DFT results

We ran ωB97M-V/SMD//B3LYP-D4 with no outer waters on the aqueous equilibrium [Ru(H2PO4)(H2O)5]²⁺ + H2PO4⁻ ⇌ [Ru(H2PO4)2(H2O)4]⁺ + H2O (ligand, in any protonation state: phosphate) (remark: this method missed its lab check; the method's mean absolute error on like measurements is 8.1 log units) and found that its base-10 logarithm of the binding constant K at 25 °C is 11.5 and its ΔG° of reaction at 25 °C is -65.9 kJ mol⁻¹.
We ran ωB97M-V/SMD//B3LYP-D4 with no outer waters on the formation of [Co(CH₄N₂O)(H₂O)₅]²⁺ from [Co(H₂O)₆]²⁺ and CH₄N₂O in aqueous solution with release of H₂O (ligand, in any protonation state: urea) (remark: this method missed its lab check; the method's mean absolute error on like measurements is 8.1 log units) and found that its base-10 logarithm of the binding constant K at 25 °C is 0.8 and its ΔG° of reaction at 25 °C is -4.4 kJ mol⁻¹.
When the reaction of [Ni(H₂O)₆]²⁺ with C₆H₄O₂²⁻ in water to give [Ni(C₆H₄O₂)(H₂O)₄] and 2 H₂O (ligand, in any protonation state: catecholate) is calculated with ωB97M-V/SMD//B3LYP-D4 with no outer waters (remark: this method missed its lab check; the method's mean absolute error on like measurements is 8.1 log units; a structure keeps a stray imaginary mode), the base-10 logarithm of the binding constant K at 25 °C is 25.6 and the ΔG° of reaction at 25 °C is -146.3 kJ mol⁻¹.
We ran ωB97M-V/SMD//B3LYP-D4 with no outer waters on the aqueous equilibrium [Pb(H2O)6]²⁺ + NH2OH ⇌ [Pb(NH2OH)(H2O)5]²⁺ + H2O (ligand, in any protonation state: hydroxylamine) (remark: this method missed its lab check; the method's mean absolute error on like measurements is 8.1 log units) and found that its base-10 logarithm of the binding constant K at 25 °C is 0.5 and its ΔG° of reaction at 25 °C is -2.6 kJ mol⁻¹.
We ran PBE0-D3(BJ)/SMD//B3LYP-D4 with 12 explicit outer waters on the aqueous equilibrium [In(H2O)6]³⁺ + CO3²⁻ ⇌ [In(HCO3)(OH)(H2O)4]⁺ + H2O (ligand, in any protonation state: carbonate) (remark: the same calculation in ωB97M-V/SMD missed its lab check; the method's mean absolute error on like measurements is 2.2 log units) and found that its base-10 logarithm of the binding constant K at 25 °C is 12.9.
We ran PBE0-D3(BJ)/SMD//B3LYP-D4 with 12 explicit outer waters on the binding of C₂H₃O₂⁻ to [Al(C₂H₃O₂)₂(H₂O)₄]⁺ in water to form [Al(C₂H₃O₂)₃(H₂O)₃] and H₂O (ligand, in any protonation state: acetate) (remark: the same calculation in ωB97M-V/SMD missed its lab check; the method's mean absolute error on like measurements is 2.2 log units) and found that its base-10 logarithm of the binding constant K at 25 °C is 1.1.
When the formation of [Cu(N₂H₄)(H₂O)₅]²⁺ from [Cu(H₂O)₆]²⁺ and N₂H₄ in aqueous solution with release of H₂O (ligand, in any protonation state: hydrazine) is calculated with ωB97M-V/C-PCM//B3LYP-D4 with no outer waters (remark: the same calculation in ωB97M-V/SMD missed its lab check), the base-10 logarithm of the binding constant K at 25 °C is 8.5.
We ran r²SCAN-D4/SMD//B3LYP-D4 with no outer waters on the conversion of [Cu(H₂O)₄]⁺ plus NH₃ to [Cu(NH₃)(H₂O)₂]⁺ plus 2 H₂O in aqueous medium (remark: the same calculation in ωB97M-V/SMD missed its lab check; the method's mean absolute error on like measurements is 8.8 log units) and found that its base-10 logarithm of the binding constant K at 25 °C is 10.5.
When the aqueous equilibrium [Cu(SO4)(H2O)3]⁻ + SO4²⁻ ⇌ [Cu(SO4)2]³⁻ + 3 H2O (ligand, in any protonation state: sulfate) is calculated with PBE0-D3(BJ)/SMD//B3LYP-D4 with no outer waters (remark: the same calculation in ωB97M-V/SMD missed its lab check; the method's mean absolute error on like measurements is 8.8 log units), the base-10 logarithm of the binding constant K at 25 °C is 5.0.
We ran DLPNO-CCSD(T)/CBS//B3LYP-D4 plus ωB97M-V/SMD solvation with no outer waters on [Ga(H₂O)₆]³⁺(aq) + C₃H₃N₂⁻(aq) ⇌ [Ga(C₃H₄N₂)(OH)(H₂O)₄]²⁺(aq) + H₂O (ligand, in any protonation state: pyrazole) (remark: the same calculation in ωB97M-V/SMD missed its lab check; the method's mean absolute error on like measurements is 9.5 log units) and found that its base-10 logarithm of the binding constant K at 25 °C is 26.7.
We ran PBE0-D3(BJ)/SMD//B3LYP-D4 with 12 explicit outer waters on the aqueous equilibrium [Hg(H2O)6]²⁺ + C2H8N2 ⇌ [Hg(C2H8N2)(H2O)4]²⁺ + 2 H2O (ligand, in any protonation state: ethylenediamine) (remark: the same calculation in ωB97M-V/SMD missed its lab check; the method's mean absolute error on like measurements is 2.2 log units; a structure keeps a stray imaginary mode) and found that its base-10 logarithm of the binding constant K at 25 °C is 14.3.
We ran PBE0-D3(BJ)/SMD//B3LYP-D4 with 12 explicit outer waters on the binding of the C₂H₄NO₂⁻ anion to [Fe(C₂H₅NO₂)(OH)(H₂O)₄]²⁺ yielding [Fe(C₂H₄NO₂)₂(H₂O)₂]⁺ + 3 H₂O in water (ligand, in any protonation state: glycinate) (remark: the same calculation in ωB97M-V/SMD missed its lab check; the method's mean absolute error on like measurements is 2.2 log units) and found that its base-10 logarithm of the binding constant K at 25 °C is 9.0.